Calculations on an O atom (bonded to 3 In; 3.83 Å from the defect) at interstitial H (charge -1; as H on metal; nearest metals Ga at 1.8 Å, In at 2.0 Å, Zn at 2.3 Å, Ga at 2.9 Å and In at 3.2 Å) in InGaZnO4 (amorphous) with LAK on r2SCAN geometries (remark: such values missed their lab check; a learned potential made the glass; usually not the lowest form at this charge; includes a lasting rearrangement of the glass) yield a C_Q(¹⁷O) of 4.32 MHz.